Computed values

- Y$_2$HfAl$_9$ (P4/mmm, tetragonal): DFT-r2SCAN single-crystal elastic constant C11 186 GPa, single-crystal elastic constant C12 42.7 GPa, single-crystal elastic constant C13 44.0 GPa, single-crystal elastic constant C33 184 GPa, single-crystal elastic constant C44 71.5 GPa, single-crystal elastic constant C66 69.3 GPa
- Nb$_6$Ni$_{16}$Si$_7$ (Fm$\bar{3}$m, cubic): DFT-r2SCAN volume-normalised absorption cross-section of a small spherical particle in water over 400–700 nm 13 μm²/μm³, volume-normalised absorption cross-section of a small spherical particle in water over 700–1350 nm 4.4 μm²/μm³
- Ba2Pt4Ga3Ge (P-4m2): DFT-r2SCAN occupation n_5p per Ba atom 5.9, mean energy of the filled barium 5p states measured from the Fermi level -13.19 eV, occupation n_5d per Pt atom 9.1, mean energy of the filled platinum 5d states measured from the Fermi level -3.31 eV, occupation n_4s per Ga atom 1.4, mean energy of the filled gallium 4s states measured from the Fermi level -6.44 eV
- Hf$_6$PtAl$_2$ (P$\bar{6}$2m, hexagonal): DFT-r2SCAN interband part of Im ε(ω) at a photon energy of 3 eV 18, interband part of Im ε(ω) at a photon energy of 5 eV 10